## hafnium(III) nitride (HfN) in Fm-3m, #225, C bound to the N vacancy, nearest neighbors of C: 6 Hf
r2SCAN results
shortest C-Hf distance: 2.24 Å
distance of C from the nearest ideal N site (a vacated one): 0.00 Å